Calculated properties

According to HSEsol, PdAg3Au3In5 (P3m1) has a calculated bandgap of 0.00 eV.
At the MACE-MPA-0 (machine-learned potential) level, Ba$_3$Sc$_2$Cu$_2$O$_5$S$_2$ (I4/mmm) (under biaxial strain of +0.5% in the (110) plane) shows a cell volume per atom of 17.1 Å3/atom.
At the PBEsol level, HfTaFe4 (P-3m1) (remark: doubtful) shows a spin polarisation near the Fermi level of -10.50 % and a maximum spin magnetic moment on a single atom of 1.348 μB.
According to HSE06, NbW$_7$ (P4/mmm) (+2.4% strain applied along the [110] axis) has a cell volume per atom of 16.2 Å3/atom.
At the GW (G₀W₀@r²SCAN) level, nickel(II) tungstate (P2/c) (magnetic configuration: parallel) shows a calculated bandgap of 2.74 eV. When NiWO4 (wolframite, P2/c) is measured, the band gap is 2.97 eV.
At the r2SCAN level, μ-Nb$_7$Ni$_6$ (pressurized to 5 GPa) shows a cell volume per atom of 14.0 Å3/atom.
According to G0W0+BSE, scandium pyrogermanate (C2/m) (pressurized to 9 GPa) has a lowest direct exciton binding energy of 1.014 eV, a lowest dipole-allowed exciton energy of 6.577 eV and a n at 589 nm including e–h interaction of 1.870. In experiments on Sc2Ge2O7 (C2/m) at ambient pressure, the refractive index is 1.847.
At the r²SCAN+D3(BJ) level, zirconium pentatelluride (Cmcm) shows a longest Zr bond length in the first coordination shell of 2.998 angstrom.
At the r²SCAN+D3(BJ) level, VPt$_3$Se$_4$Te$_4$ (P3m1) (FM) shows an electronic density of states near the Fermi level (within about 0.4 eV) of 0.398 states/eV per atom, a spin polarisation near the Fermi level of 40.90 % and a maximum spin magnetic moment on a single atom of 1.869 μB.
At the r2SCAN level, SnSb$_2$O$_6$ (C2/c) (under biaxial strain of -2.4% in the (001) plane) (remark: doubtful: two programs disagree under PBEsol) shows a shortest center-to-vertex distance in the O coordination polyhedron of 1.890 angstrom.
According to PBEsol, Zn$_5$In$_2$S$_8$ (I$\bar{4}$m2) has a lowest optical-branch frequency at the BZ center (negative for an imaginary mode) of 49.58 1/cm.
At the r2SCAN level, RuPt$_3$Ni$_4$Ge$_4$ (P3m1) (remark: doubtful: it relaxed to a cell whose proportions differ from the given one's by over 8%) shows a cell volume per atom of 14.2 Å3/atom.